Calculated properties

Ta(NMe2)5 adsorbed on fluorinated monoclinic HfO2(001), with 7.6 bridging F per nm², undissociated, 0.95 molecules/nm²
functional: HSE06-D3//r2SCAN+rVV10
remark: not checked against measurements; one of several forms of this termination; the surface is metastable, as it has a lower form
electronic adsorption energy ΔE_ads, exothermic negative: -1.42 eV

EtOH adsorbed on amorphous Al2O3 with 7.2 F per nm², coverage 0.90 per nm², intact
functional: rev-vdW-DF2//r2SCAN+rVV10
remark: not checked against measurements; one small patch, and a learned potential made the glass; the surface is metastable, as it has a lower form
electronic adsorption energy ΔE_ads, exothermic negative: -1.56 eV